DFT results

CdBeSe2 (Pmn21), (100) face, 7.8 Å slab / r2SCAN / calculated lowest direct bandgap 2.674 eV
Al5PAsSb3 (Imm2), (010) surface, 6.3 Å film / HSE06 / calculated lowest direct bandgap 0.860 eV
SnCa2Se4 (Pbam), (010) face, 17.5 Å slab / HSEsol / calculated lowest direct bandgap 1.265 eV
CaSnO3, (110) film, about 12 Å thick (on the ordered crystal's own axes), with Ba for the outermost Ca / HISS (remark: doubtful: the cells may differ in a second way, such as a distortion that only some of them made, so their differences needn't come from the stated change) / calculated lowest direct bandgap 4.419 eV
CsTlCu2Cl4 (I222) / HISS / calculated lowest direct bandgap 4.906 eV
In3Ga2As5 (C2), (100) surface, 18.7 Å film / HSE06 / calculated lowest direct bandgap 1.272 eV
SbP5 (P21/m), (001) face, 10.8 Å slab / r²SCAN+SOC / calculated lowest direct bandgap 0.844 eV
RbBS2 (R-3c), (10-11) face, 11.2 Å slab / HISS+SOC / calculated lowest direct bandgap 4.003 eV